Calculations on orthorhombic Cs2K2Na3LiTe4 (Fmm2) with PBEsol yield a volume of 35.8 Å³/atom.